DFT results

With ωB97M-V with measured sublimation enthalpies and rev-vdW-DF2's formation energy of the solid, we obtain for the reaction Ni(iPr-dad)2(g) + 2 SiH4(g) → NiSi2(s) + 4 CH3CN(g) + 4 C2H4(g) + 6 H2(g) (iPr-dad: 1,4-diisopropyl-1,4-diazabutadiene) (remark: this method missed its lab check) a reaction enthalpy at 298 K of 3.85 eV.
With B2GP-PLYP-D3(BJ)//ωB97X-D3(BJ), we obtain for the gas-phase dissociative electron attachment e⁻ + Ru(CO)4(SMe2) → Ru(CO)4⁻ + Me2S (remark: not checked against measurements) a thermochemical threshold energy at 0 K of -0.70 eV.
Calculations on an isolated Sn⁰–Os⁰ atom pair (lowest state found, impact parameter b = 0, vs. E_cm) with scalar-relativistic r²SCAN (remark: not checked against measurements) yield a distance of closest approach (at 300 eV) of 0.995 Å, a distance of closest approach (at 1000 eV) of 0.748 Å and a distance of closest approach (at 3000 eV) of 0.551 Å.
With RPBE//r²SCAN+rVV10, we obtain for the reaction HF(g) → HF(surface, split or whole) on HF-dosed SiO2 (101) surface (α-cristobalite, initially 4.9 ≡Si-OH per nm², all single silanols) after adsorption of 2.5 HF per nm² (A = 1.63 nm² per surface cell) (remark: not checked against measurements) a mean reaction energy (from zero up to this coverage) of -0.78 eV and a mean reaction energy (from 1.2 per nm² up to this coverage) of -0.76 eV.
Calculations on the formation of the CO⁺/MoBr(CO)2⁻ ion pair in electron collisions with free MoBr(CO)3 molecules with CCSD(T)//ωB97X-D3(BJ) (remark: not checked against measurements) yield a thermochemical threshold energy at 0 K of 13.23 eV.
Calculations on H2O adsorbed on the clean, buckled-dimer Si(100)-p(2×2) surface (molecular adsorption, coverage 0.85 nm⁻²) with r²SCAN+rVV10 yield a shortest bond from adsorbate O to surface Si of 1.96 Å and a largest change in O-H bond length on adsorption of 0.023 Å.
With PBE0-D3(BJ)//ωB97X-D3(BJ), we obtain for the unimolecular decomposition of CHFClBr(g) to CFClBr(g) and H(g) (remark: not checked against measurements) a bond dissociation energy at 0 K of 3.92 eV.
With PBE0-D3(BJ)/SMD//B3LYP-D4, we obtain for the aqueous cleavage of the Si-N bond of SiCl(OH)2-NHSiH3 (a cluster model of nitride with leftover Cl) by OH⁻ (associative pathway, 3 additional explicit waters, etchant concentration 1 mol/L) (remark: this method missed its lab check; the change with temperature is unreliable; a lower path may exist; ωB97M-V's Si-N barriers are far below those from measured etch rates) a log10 of the Eyring rate per bond in s⁻¹ (80 °C, 1 mol/L of etchant) of 2.8.
With r²SCAN + Landauer transport, we obtain for the asymmetric 43.2° grain boundary (5 -8 4)/(-10 -2 1) (Σ35) in L12 Al3Lu (remark: this method missed its lab check on pure metals' clean boundaries; a form of nearly equal energy has another resistance) a specific resistance of 1.87 fΩ m², a mean electron reflection probability (incident from the (5 -8 4) grain) of 50.5 %, a mean electron reflection probability (incident from the (-10 -2 1) grain) of 52.4 % and a Landauer conductance per area of 0.2756 ×10¹⁵ S/m².
With r²SCAN+rVV10, we obtain for wurtzite AlN with Zr on 6.25% of the cation sites and compensating vacancies on 2.08% of the cation sites ((0001) film at +3% biaxial strain, one quasi-random Al44Zr3N48 cell) a volume per cation site of 22.05 Å³, a c/a ratio of 1.493, a mean internal parameter u of 0.3986 and a mean in-plane stress (positive if tensile) of 11.4 GPa.
Calculations on MoSi2 deposition via MoI4(g) + 3 SiH3N(CH3)2(g) → MoSi2(s) + SiI4(g) + 3 CH3NCH2(g) + 6 H2(g) with CCSD(T) with measured sublimation enthalpies and rev-vdW-DF2's formation energy of the solid yield a reaction enthalpy at 298 K of -0.38 eV.
Calculations on substitutional Mn on the Mo site in freestanding 2H-MoSe2 monolayer with dielectric-dependent range-separated hybrid r²SCAN (remark: such values missed their lab check) yield a transition level above valence band (+1/0) of 0.82 eV, a transition level below conduction band (+1/0) of 1.62 eV, a transition level relative to the vacuum level (+1/0) of -5.17 eV, a transition level above valence band (0/-1) of 1.61 eV, a transition level below conduction band (0/-1) of 0.82 eV and a transition level relative to the vacuum level (0/-1) of -4.37 eV.
With r²SCAN+rVV10, we obtain for the reaction Y* + F* + Al(CH3)3(g) → Y(CH3)* + AlF(CH3)2(g) at a top Y atom (originally bonded to 3 O and 3 F) on F-covered bixbyite Y2O3(111) with 3.1 F atoms per nm² (A = 1.94 nm² per surface cell) (remark: not checked against measurements) a reaction energy of the ligand's uptake of 0.89 eV.
With r²SCAN, we obtain for cleavage along a (111) plane doped with Pd at Cu sites in copper in #225 (Pd areal density 4.52 nm⁻², i.e. 1 per 4 in-plane primitive cells, uncharged cell, interlayer spacing 2.06 Å at the cut) (remark: this method missed its lab check) a change in the relaxed work of separation per Pd atom (its segregation energy from the crystal to the new surface, negative if it embrittles) of -0.14 eV and a relative change in the relaxed work of separation (from the pure crystal's) of -3.3 %.
Calculations on an O atom (bonded to 2 Si at 1.62 to 1.64 Å with an angle of 142°; 0.2 Å into the amorphous HfO2 from the SiO2/HfO2 interface nearest the channel's lower face) in a stack of HfO2/SiO2 on Si(001) (model 2) with HSE06 ΔSCF (remark: atoms' shifts narrowly missed their lab check; one small model of the interface; includes this model's interface dipole) yield a core-level O 1s binding-energy shift (relative to the mean line inside the amorphous SiO2 on the channel's upper face) of -0.40 eV.
Calculations on SiH4 adsorbed on bare monoclinic ZrO2(001) (coverage 0.93 per nm², reacted: split into SiH3 (on O and Zr) and H (on Zr), 1 Si-H bond opened) with r²SCAN+rVV10 (remark: not checked against measurements; the surface is metastable, as it has a lower form; other products may be lower) yield a reactive adsorption energy from the gas (negative if exothermic) of -1.82 eV.
With ωB97M-V//ωB97X-D3(BJ), we obtain for the gas-phase dissociation CoH(chd)⁻ → Co(chd) + H⁻ (chd: 1,3-cyclohexadiene) (remark: not checked against measurements; a ground state's spin is unsure) a dissociation energy at 0 K of 3.08 eV.
With r²SCAN-D4/SMD//B3LYP-D4, we obtain for Ge-Si bond oxidation in an aqueous medium with HO2⁻ as the oxidant (SiGe represented by a Ge(SiH3)(OH)2-SiH3 cluster) (1 further explicit water, etchant at 1 mol/L, multistep oxidation) (remark: this method missed its lab check; with so few waters the separated reactants lie too high, so the etchant seems too reactive; ωB97M-V's barriers for Ge and SiGe are far above those from measured etch rates) a Gibbs energy barrier at 25 °C (largest rise from the reactants or any minimum reached first) of 20.4 kJ/mol and a log10 of the Eyring rate per bond in s⁻¹ (25 °C, 1 mol/L of etchant) of 9.2.
Calculations on one impact of a neutral 25 eV He atom on bare W(100) (incident along the normal, on a line that passes 1.87 Å from W at the top and 0.60 Å from W 1.5 Å below the top, slab at 0 K, depths below the host's highest atom, negative above it) with r²SCAN molecular dynamics (remark: one trajectory, not a mean) yield a depth of the projectile (at 12 fs) of 0.71 Å, a depth of the projectile (at 12.9 fs) of 0.79 Å, a depth of the projectile (at 17.5 fs) of 0.76 Å, a depth of the projectile (at 22.7 fs) of -0.42 Å, a depth of the projectile (at 26.8 fs) of -1.68 Å and a depth of the projectile (at 30.7 fs) of -2.94 Å.
Calculations on tetragonal (P42/nmc) Hf0.5Zr0.5O2 with Mg on 3.12% of the cation sites, compensating vacancies on 1.56% of the O sites and uncompensated vacancies on 3.12% of the O sites (stress-free, one quasi-random Zr16Hf15MgO61 cell) with HSE06 (remark: the same calculation in r2SCAN+rVV10 missed its lab check; the tetragonal cell is distorted, and is tetragonal only on average; the cell is held, and may deform if free) yield a mean static permittivity (at fixed strain) of 34.8, a lowest principal static permittivity (at fixed strain) of 19.9, a middle principal static permittivity (at fixed strain) of 40.0 and a highest principal static permittivity (at fixed strain) of 44.6.
Calculations on a Si DB (SiO2≡Si•) near the SiO2/strained Si0.75Ge0.25(110) interface (Si0.75Ge0.25 lattice-matched to Si) (1.4 Å into the amorphous SiO2 from interface 1, total charge +1, reaction: Si-H + H in a bond of the channel → bare Si + H2) with HSE06 + transition-state theory with a kT/h prefactor (remark: one path at one site in one model; this method missed its lab check) yield a log10 of the zero-point-corrected forward rate per second (at 125 °C) of -3.5, a log10 of the zero-point-corrected forward rate per second (at 400 °C) of 3.5, a log10 of the zero-point-corrected reverse rate per second (at 125 °C) of -1.2 and a log10 of the zero-point-corrected reverse rate per second (at 400 °C) of 4.8.
Calculations on carbon in an interstitial position (C(i)) in Al2Sc in #227 with r²SCAN yield a relaxation volume (192-site supercell) of 10.1 Å³ and a distance from the defect atom to the nearest Al atom of 1.97 Å.
With ωB97M-V//r²SCAN+rVV10, we obtain for the reaction O-H* + HfCl4 → O-HfCl3* + HCl (first ligand exchange) on hydroxylated monoclinic HfO2(001), with 7.6 bridging OH per nm² (1.06 nm² cell) (remark: r2SCAN+rVV10 missed its lab check on barriers; a higher saddle may lie on the way; a lower path may exist; the saddle covers only a later part of the step) an activation barrier (from the adsorbed state) of 1.58 eV, a transition-state energy (relative to the separated reactants) of -1.50 eV and a reverse barrier (from the adsorbed products) of 0.69 eV.
Calculations on Pt2CdZn in #123 (r²SCAN geometry) with LAK yield a product ρλ of resistivity and mean free path (constant mean free path, along a) of 12.6 ×10⁻¹⁶ Ω m², a product ρλ of resistivity and mean free path (constant mean free path, along c) of 9.87 ×10⁻¹⁶ Ω m² and a product ρλ of resistivity and mean free path (constant mean free path, from the conductivity's mean over directions) of 11.5 ×10⁻¹⁶ Ω m².
Calculations on the reaction cyclo[CH(SiCl)CHCHCHCH]* → (Cp)* + SiCl* on TaSi2(10-12) with non-spin-polarized r²SCAN+rVV10//rev-vdW-DF2 in VASP (remark: the same calculation in rev-vdW-DF2 missed its lab check; these minima needn't be the lowest) yield a forward barrier from the local minimum just before the transition state of 0.185 eV and a reverse barrier from the local minimum just after the transition state of 0.130 eV.
Calculations on a C vacancy near the interface of SiO2 on 4H-SiC(1-100) (4-fold Si-coordinated site in 4H-SiC, 5.6 Å away from interface 1) with HSE06 (remark: one site in one model) yield a net spin moment (charge state -1) of 1 μB, a shortest distance across the vacancy, Si-Si (charge state -1) of 2.48 Å and a largest Hirshfeld spin of one atom, on Si (charge state -1) of 0.23 μB.
With r²SCAN with HSE06 band edges, we obtain for germanium on the arsenic site (Ge(As)) in zincblende boron monoarsenide (chemical potentials referenced to the elemental phases) (remark: not checked against measurements) a formation energy with Fermi level in mid gap of 0.66 eV and a most stable charge with Fermi level in mid gap of -1 e.
Calculations on the gas-phase reaction Mo(CH2CHCH2)Cp(CO)2 → Mo(CH2CHCH2)(CO)2 + Cp with PBE0-D3(BJ) (remark: not checked against measurements; a ground state's spin is unsure) yield a reaction enthalpy at 298 K of 466.2 kJ/mol and a reaction entropy at 298 K and 1 bar of 227 J/(mol K).
With rev-vdW-DF2//r²SCAN+rVV10, we obtain for the reaction Mo* + HCOOH(g) → Mo(HCOO)* + 0.5 H2(g) at the added Mo atom (originally bonded to 4 Mo) on adatom on Mo(110) (A = 1.75 nm² per surface cell) (remark: not checked against measurements) a reaction energy of the ligand's uptake of -2.14 eV.
With ωB97M-V/SMD//B3LYP-D4, we obtain for the first intermediate in the aqueous cleavage of the Si-O bond of SiH2(SiH3)-OH (a cluster model of silicon) by HF (3 further explicit waters, etchant at 1 mol/L, associative path; at this point: adduct) a Si-O Wiberg bond order (bond to the leaving group) of 0.44, an intrinsic atomic orbital charge on the central Si of 0.93 e, an intrinsic atomic orbital charge on the leaving O of -0.85 e and a Si-F Wiberg bond order (new bond) of 0.42.
Calculations on the reaction cyclo[C(CH(CH3)2)CH2CH2C(CH3)CHCH]* → cyclo[C(CH(CH3)2)CHCH2C(CH3)CHCH]* + H* on Ru(10-11) with optB88-vdW//rev-vdW-DF2 (remark: not checked against measurements) yield a reaction energy (each species adsorbed separately) of -0.66 eV.
With r²SCAN, we obtain for wurtzite GaN with Y on 8.33% of the cation sites ((0001) film at +1% biaxial strain, one quasi-random Ga44Y4N48 cell) (remark: not checked against measurements) a longitudinal sound speed along c at open circuit of 7.46 km/s.